orthorhombic lanthanum gallium oxide, Mg at the La position (Mg_La) / hybrid DFT (HSE06) / trap level Et − Ev (1+/1−): 0.92 eV / trap depth Ec − Et (1+/1−): 4.50 eV
(001) monoclinic C₄H₃KN₂O₄ surface [C2/c, no. 15], top layer O, then K / r2SCAN+rVV10 / isotropic surface stress f (tensile positive): 0.1 N/m
tetragonal barium scandium oxide (Ba₃Sc₂O₇) [I4/mmm, no. 139], (103)-oriented surface, top layer a half layer of Ba, then O / DFT (r2SCAN) / local magnetic moment of the topmost O atoms: 0.85 μ_B
orthorhombic strontium thioaluminate [Fddd, no. 70], self-trapped hole polaron / DFT (r2SCAN) / polaron binding energy: 0.33 eV / energy level above the valence band maximum: 1.37 eV / lattice distortion energy: 1.04 eV
Mg5In5Ga2 [C2/m], (001) surface, ending in half a plane of MgIn2 over Mg2In / DFT (r2SCAN) / isotropic surface stress f (tensile positive): 1.2 N/m
diamond cubic elemental silicon [Fd3̄m, no. 227], Zn substitutional (Zn_Si) / hybrid DFT (HSE06) (remark: shallow levels aren't counted) / maximum stable charge: 0 e / minimum stable defect charge q: -2 e
(101) triclinic C₆H₆CdN₁₀O₂S surface [P1̄, no. 2], top layer NS, then N / r2SCAN+rVV10 / calculated electronic band gap of the surface: 2.43 eV
Pd3As [I-4], (101) surface, ending in Pd over Pd and PdAs / DFT (r2SCAN) / vacuum work function: 4.72 eV
Cu₂ZnGe₀.₆₂₅Sn₀.₃₇₅S₄ [I4̄2m, no. 121], random substitutional alloy / DFT (r2SCAN) / formation energy per atom: -0.56 eV per atom
CrB-type HfAl, neutral Al vacancy (V_Al), Al-rich conditions / DFT (r2SCAN) / defect formation energy without geometry optimisation: 3.01 eV
monoclinic SrPTe₃ [P2₁/c, no. 14], C at the P position (C_P) / r2SCAN+rVV10 with HSE06 band edges / free-to-bound emission linewidth at 300 K (electron capture in charge state 0): 0.23 eV
orthorhombic barium tin sulfide (BaSnS₃) [Pnma, no. 62], (112)-oriented surface, top layer 2 S, then 2 S and Sn / r2SCAN+rVV10 / occupied surface-state level above the bulk VBM: 0.25 eV / isotropic surface stress f (tensile positive): 0.3 N/m
tetragonal magnesium zirconium nitride (MgZrN₂) [I4₁/amd, no. 141], Zr vacancy (V_Zr), growth conditions most conducive to defect formation / r2SCAN with HSE06 band edges / formation energy at the VBM for charge state +2: 5.23 eV / formation energy at the VBM for charge state -4: 10.37 eV
(101̄0) hexagonal NaSm₃SiS₇ surface [P6₃, no. 173], top layer a half layer of Na, then S / DFT (r2SCAN) / γ_surf: 0.65 J/m²
cubic vanadium ruthenium arsenide (VRuAs) [F4̄3m, no. 216], Se at the As position (Se_As) / r2SCAN with HSE06 band edges (remark: further charges may be stable) / trap level Et − Ev (1+/0): 1.16 eV / donor ionization energy (1+/0): 0.01 eV
B1 aluminium nitride, N interstitial (Nᵢ) / hybrid DFT (HSE06) / trap level Et − Ev (1+/0): 1.25 eV / donor ionization energy (1+/0): 4.80 eV / acceptor ionization energy (0/1−): 1.76 eV / trap depth Ec − Et (0/1−): 4.29 eV
monoclinic scandium tungsten nitride (ScWN₃) [P2₁/m, no. 11], N interstitial (Nᵢ), μi fixed by the host's decomposition phases / r2SCAN with HSE06 band edges (remark: further charges may be stable) / formation energy ΔEf with the Fermi level at the center of the bandgap: 1.99 eV
Mg6GeO8 [Fm-3m], (100) surface, ending in Mg2GeO4 over O, from the bulk band edges / DFT (r2SCAN) / electron affinity χ: 1.21 eV
orthorhombic calcium magnesium telluride (Ca₃MgTe₄) [Cmmm, no. 65], (201)-oriented surface, top layer Te, then Ca₃MgTe₂ / r2SCAN+rVV10 / calculated electronic band gap of the surface: 2.00 eV
BaZnPF [P4/nmm], (101) surface, ending in P over ZnF, from the bulk band edges / hybrid DFT (HSE06) / electron affinity χ: 3.33 eV
tetragonal sodium calcium uranium fluoride (Na₂CaUF₈) [I4̄m2, no. 119], neutral F vacancy (V_F), F-rich conditions / r2SCAN+U / change in net magnetisation: 1 μ_B
(010) monoclinic Sr₆Bi₂AsP surface [P2₁/c, no. 14], top layer 2 Sr, then Bi, from the bulk band edges / hybrid DFT (HSE06) / electron affinity χ: 1.52 eV
Ba15SrCa4 [P4/mmm], (001) surface, ending in half a plane of BaSr over 2 Ba / DFT (r2SCAN) / γ_surf: 0.40 J/m²
(321) cubic barium monotelluride surface [Pm3̄m, no. 221], top layer BaTe, then BaTe, from the bulk band edges / r2SCAN+rVV10 / IP: 3.97 eV; vs experiment: BaTe (cubic, Fm-3m): ionisation energy 4.8 eV (298 K, photoelectric threshold)